Task: estimate the DFT-r2SCAN result for Ba4In3 [C2/c, #15].
Answer: barium 5p occupation number per atom 6.0, band center ε_5p − E_F of occupied Ba states -14.42 eV, indium 5s occupation number per atom 1.5, band center ε_5s − E_F of occupied In states -5.08 eV, indium 5p occupation number per atom 2.9 and band center ε_5p − E_F of occupied In states -1.26 eV

Task: estimate the DFT-r2SCAN result for NaAgRhF6 [P42nm].
Answer: silver 4d occupation number per atom 9.7, band center ε_4d − E_F of occupied Ag states -1.75 eV, rhodium 4d occupation number per atom 6.8, band center ε_4d − E_F of occupied Rh states -2.92 eV, fluorine 2p occupation number per atom 5.6 and band center ε_2p − E_F of occupied F states -4.31 eV

Task: estimate the DFT-r2SCAN result for InGa2Sn2 [I4/mmm, #139].
Answer: indium 5s occupation number per atom 1.7, band center ε_5s − E_F of occupied In states -4.04 eV, indium 5p occupation number per atom 1.1, band center ε_5p − E_F of occupied In states -3.69 eV, gallium 4s occupation number per atom 1.2 and band center ε_4s − E_F of occupied Ga states -6.43 eV

Q: What does DFT-r2SCAN give for HoCuO3 [Pbcm, #57]?
A: The holmium 5d occupation number per atom is 1.2, the centroid of the occupied Ho 5d PDOS (E_VBM = 0) is -2.94 eV, the copper 3d occupation number per atom is 9.0, the centroid of the occupied Cu 3d PDOS (E_VBM = 0) is -3.03 eV, the oxygen 2p occupation number per atom is 4.9 and the centroid of the occupied O 2p PDOS (E_VBM = 0) is -2.39 eV.

Q: What does DFT-r2SCAN give for Sr2H3F [Pmc21, #26]?
A: The hydrogen 1s occupation number per atom is 1.6, the centroid of the occupied H 1s PDOS (E_VBM = 0) is -0.88 eV, the fluorine 2p occupation number per atom is 5.8 and the centroid of the occupied F 2p PDOS (E_VBM = 0) is -4.07 eV.

Q: What does DFT-r2SCAN give for La3Cu9Ga2 [Immm]?
A: The gallium 4s occupation number per atom is 1.3, the band center ε_4s − E_F of occupied Ga states is -6.57 eV, the gallium 4p occupation number per atom is 2.6 and the band center ε_4p − E_F of occupied Ga states is -3.07 eV.

Task: estimate the r²SCAN+U result for Tb2CuGe4O12 [P-1, #2].
Answer: germanium 4p occupation number per atom 1.0, centroid of the occupied Ge 4p PDOS (E_VBM = 0) -4.23 eV, oxygen 2p occupation number per atom 5.0 and centroid of the occupied O 2p PDOS (E_VBM = 0) -2.48 eV

Task: estimate the DFT-r2SCAN result for Na3Ag3W2O6F6 [R-3, #148].
Answer: silver 4d occupation number per atom 9.9, centroid of the occupied Ag 4d PDOS (E_VBM = 0) -1.54 eV, tungsten 5d occupation number per atom 3.1, centroid of the occupied W 5d PDOS (E_VBM = 0) -5.31 eV, oxygen 2p occupation number per atom 4.8 and centroid of the occupied O 2p PDOS (E_VBM = 0) -3.52 eV

Q: What does r²SCAN+rVV10 give for C30H34 [P-1, #2]?
A: The carbon 2p occupation number per atom is 3.1, the centroid of the occupied C 2p PDOS (E_VBM = 0) is -5.87 eV, the hydrogen 1s occupation number per atom is 0.7 and the centroid of the occupied H 1s PDOS (E_VBM = 0) is -5.81 eV.

Task: estimate the DFT-r2SCAN result for BaCa2Ga2Al2 [R-3m].
Answer: aluminum 3p occupation number per atom 2.6 and band center ε_3p − E_F of occupied Al states -2.40 eV

Q: What does DFT-r2SCAN give for KNa2AlH6 [R3, #146]?
A: The potassium 3p occupation number per atom is 6.0, the centroid of the occupied K 3p PDOS (E_VBM = 0) is -13.25 eV, the aluminum 3p occupation number per atom is 2.1, the centroid of the occupied Al 3p PDOS (E_VBM = 0) is -2.46 eV, the hydrogen 1s occupation number per atom is 1.4 and the centroid of the occupied H 1s PDOS (E_VBM = 0) is -1.68 eV.

Q: What does DFT-r2SCAN give for tetragonal Mn2B [I4/mcm, #140]?
A: The manganese 3d occupation number per atom is 5.8, the band center ε_3d − E_F of occupied Mn states is -2.63 eV, the boron 2p occupation number per atom is 2.7 and the band center ε_2p − E_F of occupied B states is -4.69 eV.

Q: What does DFT-r2SCAN give for Y3RhGa3Sn2 [P-62m, #189]?
A: The gallium 4p occupation number per atom is 2.2, the band center ε_4p − E_F of occupied Ga states is -3.55 eV, the tin 5s occupation number per atom is 1.2, the band center ε_5s − E_F of occupied Sn states is -8.11 eV, the tin 5p occupation number per atom is 2.9 and the band center ε_5p − E_F of occupied Sn states is -2.89 eV.

Q: What does DFT-r2SCAN give for Sc2ZnIn [Fm-3m, #225]?
A: The indium 5p occupation number per atom is 3.0 and the band center ε_5p − E_F of occupied In states is -2.36 eV.

Task: estimate the DFT-r2SCAN result for Bi3CuO6 [P2/m, #10].
Answer: bismuth 6s occupation number per atom 1.8, centroid of the occupied Bi 6s PDOS (E_VBM = 0) -8.42 eV, bismuth 6p occupation number per atom 1.3, centroid of the occupied Bi 6p PDOS (E_VBM = 0) -3.81 eV, copper 3d occupation number per atom 9.0 and centroid of the occupied Cu 3d PDOS (E_VBM = 0) -3.37 eV

Task: estimate the r²SCAN+rVV10 result for In2SnTe [I-42d].
Answer: indium 5s occupation number per atom 1.2, centroid of the occupied In 5s PDOS (E_VBM = 0) -5.53 eV, indium 5p occupation number per atom 1.8, tin 5s occupation number per atom 1.3, centroid of the occupied Sn 5s PDOS (E_VBM = 0) -7.28 eV and tin 5p occupation number per atom 2.8

Task: estimate the r²SCAN+U result for ZnNiVO4 [C2221, #20].
Answer: zinc 3d occupation number per atom 9.9, centroid of the occupied Zn 3d PDOS (E_VBM = 0) -5.32 eV, nickel 3d occupation number per atom 8.2, centroid of the occupied Ni 3d PDOS (E_VBM = 0) -3.15 eV, vanadium 3d occupation number per atom 2.9 and centroid of the occupied V 3d PDOS (E_VBM = 0) -3.49 eV

Task: estimate the r²SCAN+U result for ordered CeI0.5Cl2.5 [Pm, #6].
Answer: cerium 5d occupation number per atom 1.5, cerium 4f occupation number per atom 1.2, centroid of the occupied Ce 4f PDOS (E_VBM = 0) -0.22 eV, iodine 5p occupation number per atom 5.2, centroid of the occupied I 5p PDOS (E_VBM = 0) -1.35 eV and chlorine 3p occupation number per atom 5.4

Task: estimate the r²SCAN+U result for Ca3Cd3CoO8 [R-3m].
Answer: cadmium 4d occupation number per atom 10, centroid of the occupied Cd 4d PDOS (E_VBM = 0) -6.59 eV, cobalt 3d occupation number per atom 6.9, centroid of the occupied Co 3d PDOS (E_VBM = 0) -3.32 eV, oxygen 2p occupation number per atom 5.2 and centroid of the occupied O 2p PDOS (E_VBM = 0) -1.95 eV

Task: estimate the r²SCAN+rVV10 result for C2H7NO3S [P21/c, #14].
Answer: nitrogen 2p occupation number per atom 4.0, centroid of the occupied N 2p PDOS (E_VBM = 0) -6.70 eV, sulfur 3p occupation number per atom 1.5 and centroid of the occupied S 3p PDOS (E_VBM = 0) -5.79 eV

Task: estimate the DFT-r2SCAN result for HfCuGa5 [P4/mmm, #123].
Answer: hafnium 5d occupation number per atom 3.3, band center ε_5d − E_F of occupied Hf states -3.28 eV, copper 3d occupation number per atom 9.6, band center ε_3d − E_F of occupied Cu states -4.41 eV, gallium 4s occupation number per atom 1.1 and band center ε_4s − E_F of occupied Ga states -6.90 eV

Q: What does DFT-r2SCAN give for La3ScIn2 [Ibam]?
A: The lanthanum 5d occupation number per atom is 2.1, the band center ε_5d − E_F of occupied La states is -1.22 eV, the lanthanum 4f occupation number per atom is 0.1, the band center ε_4f − E_F of occupied La states is -0.75 eV, the scandium 3d occupation number per atom is 1.6 and the band center ε_3d − E_F of occupied Sc states is -0.93 eV.

Q: What does DFT-r2SCAN give for TbPdGe2 [Immm, #71]?
A: The terbium 5d occupation number per atom is 2.1, the band center ε_5d − E_F of occupied Tb states is -2.83 eV, the palladium 4d occupation number per atom is 9.2, the band center ε_4d − E_F of occupied Pd states is -4.16 eV, the germanium 4s occupation number per atom is 1.4 and the band center ε_4s − E_F of occupied Ge states is -8.97 eV.

Task: estimate the r²SCAN+rVV10 result for Cs2CoPd2S4 [Fmmm, #69].
Answer: cesium 5p occupation number per atom 6.0, centroid of the occupied Cs 5p PDOS (E_VBM = 0) -9.01 eV, cobalt 3d occupation number per atom 7.7, centroid of the occupied Co 3d PDOS (E_VBM = 0) -1.83 eV, palladium 4d occupation number per atom 8.9 and centroid of the occupied Pd 4d PDOS (E_VBM = 0) -3.13 eV

Q: What does DFT-r2SCAN give for Ag3Au4Ge [I4/mmm, #139]?
A: The germanium 4p occupation number per atom is 2.9 and the band center ε_4p − E_F of occupied Ge states is -4.02 eV.

Q: What does DFT-r2SCAN give for La3CoPt [P21/c, #14]?
A: The platinum 5d occupation number per atom is 8.9 and the band center ε_5d − E_F of occupied Pt states is -3.49 eV.

Task: estimate the DFT-r2SCAN result for ZrCoZnAl [F-43m, #216].
Answer: aluminum 3p occupation number per atom 2.8 and band center ε_3p − E_F of occupied Al states -3.49 eV

Task: estimate the DFT-r2SCAN result for LaPt3Ga6 [P21/m, #11].
Answer: lanthanum 5d occupation number per atom 2.2, band center ε_5d − E_F of occupied La states -2.50 eV, lanthanum 4f occupation number per atom 0.2, band center ε_4f − E_F of occupied La states -1.73 eV, platinum 5d occupation number per atom 8.9 and band center ε_5d − E_F of occupied Pt states -3.81 eV

Task: estimate the DFT-r2SCAN result for BaCaGa2Al2 [P-3m1].
Answer: barium 5p occupation number per atom 6.0, band center ε_5p − E_F of occupied Ba states -13.68 eV, gallium 4s occupation number per atom 1.2, band center ε_4s − E_F of occupied Ga states -6.45 eV, gallium 4p occupation number per atom 2.8 and band center ε_4p − E_F of occupied Ga states -1.95 eV

Q: What does r²SCAN+rVV10 give for CuNi(CN)4 [Cmcm]?
A: The copper 3d occupation number per atom is 9.2, the centroid of the occupied Cu 3d PDOS (E_VBM = 0) is -3.08 eV, the nickel 3d occupation number per atom is 8.6, the centroid of the occupied Ni 3d PDOS (E_VBM = 0) is -1.69 eV, the carbon 2p occupation number per atom is 2.5 and the centroid of the occupied C 2p PDOS (E_VBM = 0) is -4.13 eV.

Q: What does DFT-r2SCAN give for CoSn4 [Ccce, #68]?
A: The cobalt 3d occupation number per atom is 8.1, the band center ε_3d − E_F of occupied Co states is -1.63 eV, the tin 5s occupation number per atom is 1.5, the band center ε_5s − E_F of occupied Sn states is -7.17 eV, the tin 5p occupation number per atom is 2.5 and the band center ε_5p − E_F of occupied Sn states is -3.51 eV.

Q: What does r²SCAN+U give for Mn2(SO4)(OH)2 [C2/c, #15]?
A: The manganese 3d occupation number per atom is 5.2, the centroid of the occupied Mn 3d PDOS (E_VBM = 0) is -2.21 eV, the hydrogen 1s occupation number per atom is 0.3, the centroid of the occupied H 1s PDOS (E_VBM = 0) is -6.79 eV, the sulfur 3p occupation number per atom is 1.2 and the centroid of the occupied S 3p PDOS (E_VBM = 0) is -7.72 eV.